We ran DFT-LDA on triclinic La$_{4}$InGa$_{3}$O$_{12}$ (P$\bar{1}$) (remark: doubtful: it includes the strain energy of another functional's geometry) and found that its E$_{form}$ is -2.91 eV/atom.